Task: estimate the r2SCAN result for PaFeC2 (Amm2).
Answer: rigidity modulus 98.4 GPa and Young's modulus of elasticity 255 GPa